transition-state theory with Eckart tunneling on r²SCAN-D4//ωB97X-D3(BJ) gives the gas-phase reaction Si(CH3)3(N(CH3)2) + cyclo[OSiH2OSiH2] → Si(CH3)3(OSiH2OSiH2N(CH3)2) (second reactant: a molecular model of a siloxane ring of two Si; surface modeled: silica) (remark: not checked against measurements; overstated, as the saddle lies below the reactants) a log10 of the bimolecular rate constant in cm³/(molecule·s) at 100 °C (high-pressure limit) of -18.1, a log10 of the bimolecular rate constant in cm³/(molecule·s) at 200 °C (high-pressure limit) of -17.7, a log10 of the bimolecular rate constant in cm³/(molecule·s) at 300 °C (high-pressure limit) of -17.4 and a log10 of the bimolecular rate constant in cm³/(molecule·s) at 400 °C (high-pressure limit) of -17.2.
transition-state theory with Eckart tunneling on PW6B95-D3(BJ)//ωB97X-D3(BJ) gives gas-phase SiH2Cl2 activation by Ru(CH2CHCHCH2)(CO)2 through oxidative addition to yield RuH(CH2CHCHCH2)(SiHCl2)(CO)2 (remark: the same calculation in ωB97M-V missed its lab check on rates; a far lower saddle may exist; may be far slower at low pressure) a log10 of the bimolecular rate constant in cm³/(molecule·s) at 100 °C (high-pressure limit) of -19.0, a log10 of the bimolecular rate constant in cm³/(molecule·s) at 200 °C (high-pressure limit) of -18.2, a log10 of the bimolecular rate constant in cm³/(molecule·s) at 300 °C (high-pressure limit) of -17.6 and a log10 of the bimolecular rate constant in cm³/(molecule·s) at 400 °C (high-pressure limit) of -17.2.
transition-state theory with Eckart tunneling on PBE0-D3(BJ)//ωB97X-D3(BJ) gives the metathesis reaction SiCl4 + SiH4 → SiHCl3 + SiH3Cl in the gas phase (remark: not checked against measurements) a log10 of the bimolecular rate constant in cm³/(molecule·s) at 100 °C (high-pressure limit) of -37.0, a log10 of the bimolecular rate constant in cm³/(molecule·s) at 200 °C (high-pressure limit) of -31.9, a log10 of the bimolecular rate constant in cm³/(molecule·s) at 300 °C (high-pressure limit) of -28.5 and a log10 of the bimolecular rate constant in cm³/(molecule·s) at 400 °C (high-pressure limit) of -26.2.
transition-state theory with Eckart tunneling on CCSD(T)//ωB97X-D3(BJ) gives the gas-phase formation of Al(SiH3)F2 and SiH3F from AlF3 and Si2H6 by silylation (remark: not checked against measurements) a log10 of the bimolecular rate constant in cm³/(molecule·s) at 100 °C (high-pressure limit) of -26.3, a log10 of the bimolecular rate constant in cm³/(molecule·s) at 200 °C (high-pressure limit) of -23.7, a log10 of the bimolecular rate constant in cm³/(molecule·s) at 300 °C (high-pressure limit) of -21.9 and a log10 of the bimolecular rate constant in cm³/(molecule·s) at 400 °C (high-pressure limit) of -20.6.